Simulation summary

With HSE06 + Boltzmann transport with a constant mean free path, we obtain for ZrCuSiAs (P4/nmm) (r2SCAN structure) (remark: the same calculation in r2SCAN missed its lab check; a component's sign depends on the scattering that is assumed; so anisotropic that a polycrystal's value can lie far from the mean) an ordinary R_H at 295 K (H ∥ a, low-field limit, negative if electron-like) of -10.8 ×10⁻¹⁰ m³/C, a low-field ordinary Hall coefficient R_H at 295 K for B ∥ c of -0.396 ×10⁻¹⁰ m³/C and an orientation-averaged normal Hall coefficient at 295 K (low field, negative for n-type conduction) of -7.33 ×10⁻¹⁰ m³/C.
Calculations on the removal of one surface atom as SiF4(g) on F/NH-terminated β-Si3N4(0001) (6.0 F/nm², 6.0 NH/nm²) after adsorption of 0.7 HF/nm² (periodic surface cell, 1.50 nm² in area) with HSE06//r2SCAN+rVV10 (remark: not checked against measurements; an upper bound) yield an E_removal (easiest site found, any ligands from the surface) of 5.28 eV.